Crystal; Symmetry; Functional; Remark; Result
SrMg2SbBi; P3m1; GGA-PBEsol; -; "elastic stiffness constant C13 21.35 GPa; elastic stiffness constant C33 63.90 GPa; elastic stiffness constant C44 27.74 GPa; ν (Hill average) 0.230; longitudinal acoustic velocity (polycrystalline average) 3.765 km s⁻¹; polycrystalline transverse sound velocity 2.229 km s⁻¹"
CoAlF6; R-3; GGA-PBEsol; -; "elastic stiffness constant C13 26.99 GPa; elastic stiffness constant C33 129.8 GPa; elastic stiffness constant C44 61.27 GPa; maximum spin magnetic moment on a single atom 3.105 Bohr magnetons; ν (Hill average) 0.028; longitudinal acoustic velocity (polycrystalline average) 5.107 km s⁻¹"
InCdPSe; R3m; GGA-PBEsol; -; "elastic stiffness constant C13 37.80 GPa; elastic stiffness constant C33 104.9 GPa; elastic stiffness constant C44 19.66 GPa; ν (Hill average) 0.326; longitudinal acoustic velocity (polycrystalline average) 4.138 km s⁻¹; polycrystalline transverse sound velocity 2.104 km s⁻¹"
SrBe₂As₂; P3̄m1; SOGGA; -; "elastic stiffness constant C13 35.07 GPa; elastic stiffness constant C33 151.0 GPa; elastic stiffness constant C44 22.91 GPa; ν (Hill average) 0.278; longitudinal acoustic velocity (polycrystalline average) 5.161 km s⁻¹; polycrystalline transverse sound velocity 2.860 km s⁻¹"
SrMg2P2; I4/mmm; GGA-PBEsol; -; "elastic stiffness constant C13 23.69 GPa; elastic stiffness constant C33 81.82 GPa; elastic stiffness constant C44 1.88 GPa; ν (Hill average) 0.365"
AuAlS2; R-3m; GGA-PBEsol; -; "elastic stiffness constant C13 55.53 GPa; elastic stiffness constant C33 352.0 GPa; elastic stiffness constant C44 12.45 GPa; ν (Hill average) 0.342"
LuCaSeS; R3m; GGA-PBEsol; -; "elastic stiffness constant C13 53.71 GPa; elastic stiffness constant C33 121.6 GPa; elastic stiffness constant C44 66.68 GPa; ν (Hill average) 0.235; longitudinal acoustic velocity (polycrystalline average) 4.751 km s⁻¹; polycrystalline transverse sound velocity 2.797 km s⁻¹"
AlZn₂AgS₄; I4̄2m; GGA-PBEsol; -; "elastic stiffness constant C13 65.99 GPa; elastic stiffness constant C33 99.55 GPa; elastic stiffness constant C44 38.24 GPa; ν (Hill average) 0.338; longitudinal acoustic velocity (polycrystalline average) 5.288 km s⁻¹; polycrystalline transverse sound velocity 2.616 km s⁻¹"
MnPtCaSi₂; I4̄m2; GGA-PBEsol; -; "elastic stiffness constant C13 95.49 GPa; elastic stiffness constant C33 172.3 GPa; elastic stiffness constant C44 74.35 GPa; maximum spin magnetic moment on a single atom 1.368 Bohr magnetons; ν (Hill average) 0.277; longitudinal acoustic velocity (polycrystalline average) 5.536 km s⁻¹"
SnSrSO₆; P312; vdW-DF2; -; "elastic stiffness constant C13 45.87 GPa; elastic stiffness constant C33 114.5 GPa; elastic stiffness constant C44 40.84 GPa; ν (Hill average) 0.290; longitudinal acoustic velocity (polycrystalline average) 5.956 km s⁻¹; polycrystalline transverse sound velocity 3.240 km s⁻¹"
PtMoNb₂; P4/mmm; GGA-PBEsol; -; "elastic stiffness constant C13 189.6 GPa; elastic stiffness constant C33 319.6 GPa; elastic stiffness constant C44 71.67 GPa; ħω_p (directional average) 5.434 eV; ωp (basal plane) 5.196 eV; c-axis unscreened plasma energy 5.880 eV"
PtN₂O₂; R3̄m; rev-vdW-DF2; -; "elastic stiffness constant C13 12.03 GPa; elastic stiffness constant C33 28.54 GPa; elastic stiffness constant C44 6.77 GPa; ν (Hill average) 0.252"
Au₅Cr; P4/mmm; GGA-PBEsol; not the ground state; "elastic stiffness constant C13 152.0 GPa; elastic stiffness constant C33 174.1 GPa; elastic stiffness constant C44 51.80 GPa; maximum spin magnetic moment on a single atom 3.256 Bohr magnetons; ν (Hill average) 0.409; longitudinal acoustic velocity (polycrystalline average) 3.399 km s⁻¹"
Na₂RbCsSe₂; P4mm; GGA-PBEsol; -; "elastic stiffness constant C13 15.83 GPa; elastic stiffness constant C33 30.31 GPa; elastic stiffness constant C44 8.59 GPa; ν (Hill average) 0.286; longitudinal acoustic velocity (polycrystalline average) 3.036 km s⁻¹; polycrystalline transverse sound velocity 1.662 km s⁻¹"
Cu₃PSe₄ (copper selenophosphate); I4̄2m; LDA+U; -; "elastic stiffness constant C13 66.94 GPa; elastic stiffness constant C33 101.5 GPa; elastic stiffness constant C44 42.04 GPa; ν (Hill average) 0.330; longitudinal acoustic velocity (polycrystalline average) 4.576 km s⁻¹; polycrystalline transverse sound velocity 2.307 km s⁻¹"
Al4NP3; R3m; GGA-PBEsol; -; "elastic stiffness constant C13 56.94 GPa; elastic stiffness constant C33 212.6 GPa; elastic stiffness constant C44 40.57 GPa; ν (Hill average) 0.303; Vickers hardness HV from an empirical formula 6.663 GPa; longitudinal acoustic velocity (polycrystalline average) 7.894 km s⁻¹"